Calculated properties

Calculations on HfSnSi₂O₈ in I-4m2 (-2% biaxial strain in the (110) plane) with PBEsol yield a (110) out-of-plane strain of 2.435 %.

Calculations on FeNi5 in P-3m1 (at 4 GPa) with PBE yield a D(E) averaged from about 0.2 eV below to about 0.2 eV above EF of 1.354 states/eV per atom, a spin polarization around the Fermi energy of -73.72 % and a largest local magnetic moment (spin contribution) of 2.515 Bohr magnetons.